Simulation summary

We ran LDA on the hafnium zirconium nitride HfZr2N3 in P2/m, No. 10 and found that its density of states within about 0.4 eV of the Fermi level is 0.321 states/eV per atom.

We ran revPBE on the magnesium gold phosphide MgAu2P in Pnma, No. 62 (with the lattice vectors of MgNi2P) and found that its density of states within about 0.4 eV of the Fermi level is 0.278 states/eV per atom.